First-principles data

r2SCAN+rVV10 predicts that orthorhombic BaNd$_4$Se$_6$ (Cmcm) (remark: 4f moments left out) has a total magnetic moment per atom of 0.00 Bohr magnetons per atom.
r2SCAN+rVV10 gives orthorhombic ordered MgTe$_{0.25}$Se$_{0.75}$ (Pmn2$_1$) a total magnetic moment per atom of 0.00 Bohr magnetons per atom.
r2SCAN meta-GGA predicts that Li3Pu2Rh4 (I4/mmm) (remark: the magnetic order is undecided) has a total magnetic moment per atom of 0.00 Bohr magnetons per atom.
r2SCAN meta-GGA predicts that tetragonal NaTbSe$_4$ (P4/nbm) (remark: 4f moments left out) has a total magnetic moment per atom of 0.00 Bohr magnetons per atom.
HSE06+D3 predicts that orthorhombic Ba$_2$CdAs$_2$ (Cmc2$_1$) has a total magnetic moment per atom of 0.00 Bohr magnetons per atom.
r2SCAN meta-GGA predicts that tetragonal Fe$_{47}$CuGe$_{16}$ (I4/mmm) has a total magnetic moment per atom of 1.92 Bohr magnetons per atom.
r2SCANh gives cubic Na$_3$SbTe$_3$ (P2$_1$3) a total magnetic moment per atom of 0.00 Bohr magnetons per atom.
r2SCAN+rVV10 predicts that Y7Cu3Te12 (P1) has a total magnetic moment per atom of 0.00 Bohr magnetons per atom.
r2SCAN meta-GGA predicts that orthorhombic WNi$_2$ (Immm) has a total magnetic moment per atom of 0.00 Bohr magnetons per atom.
r2SCAN meta-GGA predicts that rhombohedral BaAl$_2$O(BO$_3$)$_2$ (R32) has a total magnetic moment per atom of 0.00 Bohr magnetons per atom.
r2SCAN+rVV10 predicts that hexagonal ScPtIn (P-62m) has a total magnetic moment per atom of 0.00 Bohr magnetons per atom.
r2SCAN+rVV10 predicts that rhombohedral Lu$_3$Pt$_4$ (R-3) has a total magnetic moment per atom of 0.00 Bohr magnetons per atom.
HSE06+D3 gives Y12In11GaS36 (Pm) a total magnetic moment per atom of 0.00 Bohr magnetons per atom.
HSE06 hybrid DFT predicts that trigonal La$_7$YTi$_8$Sb$_8$O$_{48}$ (P312) has a total magnetic moment per atom of 0.00 Bohr magnetons per atom.
r2SCAN meta-GGA predicts that orthorhombic Zr$_3$Fe$_2$Si$_3$ (Cmcm) (remark: the magnetic order is undecided) has a total magnetic moment per atom of 0.52 Bohr magnetons per atom.
r2SCAN+rVV10 gives CaPb2TeO6 (R-3) a total magnetic moment per atom of 0.00 Bohr magnetons per atom.
r2SCAN meta-GGA predicts that Sc5MgIn3 (P63/mcm) (remark: the magnetic order is undecided) has a total magnetic moment per atom of 0.00 Bohr magnetons per atom.
r2SCAN meta-GGA gives triclinic Ni$_2$HTeO$_6$ (P1) a total magnetic moment per atom of 0.00 Bohr magnetons per atom.
DFT (PBEsol) gives monoclinic CrP$_4$ (C2/c) a total magnetic moment per atom of 0.00 Bohr magnetons per atom.
HSEsol gives triclinic Bi$_8$Al$_{16}$TeSe$_{31}$ (P1) a total magnetic moment per atom of 0.00 Bohr magnetons per atom.
r2SCAN meta-GGA gives monoclinic Ag$_2$ZnGeTeS$_3$ (Cm) a total magnetic moment per atom of 0.00 Bohr magnetons per atom.
r2SCAN meta-GGA gives orthorhombic Nb$_5$GaC$_2$ (Immm) a total magnetic moment per atom of 0.00 Bohr magnetons per atom.
r2SCAN+rVV10 gives monoclinic WGa$_{15}$Si$_8$Te$_8$ (C2) (remark: the magnetic order is undecided) a total magnetic moment per atom of 0.03 Bohr magnetons per atom.
r2SCAN+rVV10 gives rock-salt ErBi (remark: 4f moments left out) a total magnetic moment per atom of 0.00 Bohr magnetons per atom.
HSE06 hybrid DFT gives Sr2PdO3 (Immm) a total magnetic moment per atom of 0.00 Bohr magnetons per atom.
r2SCAN+U+rVV10 gives trirutile Al$_2$TeO$_6$ a total magnetic moment per atom of 0.00 Bohr magnetons per atom.
r2SCAN meta-GGA predicts that Ti2AuAl (I4/mmm) has a total magnetic moment per atom of 0.56 Bohr magnetons per atom.
r2SCAN meta-GGA predicts that orthorhombic TiFe$_{14}$Ga (Cmmm) has a total magnetic moment per atom of 2.13 Bohr magnetons per atom.
r2SCAN+rVV10 gives Ba6ZrS8 (Fm-3m) a total magnetic moment per atom of 0.00 Bohr magnetons per atom.
HSE06 hybrid DFT gives triclinic Li$_3$Ti$_2$V$_3$O$_{10}$ (P-1) a total magnetic moment per atom of 0.00 Bohr magnetons per atom.
r2SCAN+rVV10 predicts that Ta2NiSe5 (Cmcm) has a total magnetic moment per atom of 0.00 Bohr magnetons per atom.
r2SCAN+rVV10 gives orthorhombic Ti$_4$SiC$_2$ (Cmcm) a total magnetic moment per atom of 0.00 Bohr magnetons per atom.